First-principles data

When B2Br2O3Sn (P31m) is calculated with rVV10, the bulk modulus B_0 is 48 GPa.
When Cl6CsNa2Rh (R-3) is calculated with PBEsol, the bulk modulus B_0 is 14 GPa.
When BBr2MgO3TlZn (R3) is calculated with SevenNet-l3i5 (machine-learned potential), the bulk modulus B_0 is 33 GPa.
Experimentally, PbSe (Fm-3m) has a bulk modulus of 50 GPa. We ran PBEsol on rock-salt lead(II) selenide and found that its bulk modulus B_0 is 54 GPa.